We ran HSE06 on C substituting for O in Mg2GeO4 (space group Fd-3m) (1 in 32) (remark: doubtful: two programs disagree under PBEsol) and found that its maximum atom-resolved spin moment is 1.079 Bohr magnetons.

We ran mTASK on a neutral Be interstitial in SrBeSbH (space group P3m1) (72-atom cell) and found that its maximum atom-resolved spin moment is 0.218 Bohr magnetons.

When the CmO2(311) surface (space group Fm-3m) (9.7 Å slab) is calculated with PBEsol, the maximum atom-resolved spin moment is 5.832 Bohr magnetons.

When the MnCaOS(100) surface (space group Cmc2_1) (3.7 Å slab) is calculated with PBEsol (remark: not the ground state), the maximum atom-resolved spin moment is 3.790 Bohr magnetons.

We ran HLE17 on elpasolite CuNaRb2F6 and found that its maximum atom-resolved spin moment is 0.986 Bohr magnetons.

When neutral Te on the Co site (next to 2 Br and 4 Te) in Co2Te2ClBr (space group Pmm2) (24 atoms per supercell) is calculated with rVV10, the maximum atom-resolved spin moment is 0.000 Bohr magnetons.

We ran HISS on the PbNiF6(10-10) surface (space group R-3) (4.5 Å slab) and found that its maximum atom-resolved spin moment is 1.799 Bohr magnetons.

When a neutral Al-on-Ru antisite in RuRhCoAl (space group P3m1) (36-atom cell) is calculated with HSE06, the maximum atom-resolved spin moment is 2.333 Bohr magnetons.

We ran PBEsol on a neutral F vacancy (next to 1 La and 1 Mn) in LaMnF5 (space group C2/c) (28-atom cell) (remark: not the ground state) and found that its maximum atom-resolved spin moment is 4.299 Bohr magnetons.

When beta-ferrous sulfate is calculated with PBEsol, the maximum atom-resolved spin moment is 3.428 Bohr magnetons. Measurements on FeSO4 (orthorhombic, Cmcm) find an ordered moment of 4.1 μB (for Fe, 4.2 K).

We ran HSE06 on Mn3Ru3ZnP4 (space group P-6m2) and found that its maximum atom-resolved spin moment is 3.626 Bohr magnetons.

When Lu substituting for Mg in Mg2SiO4 (space group Fd-3m) (1 in 8) is calculated with HISS (remark: doubtful: differences from other cells or methods may come from unequal k-meshes, smearings or other settings), the maximum atom-resolved spin moment is 0.208 Bohr magnetons.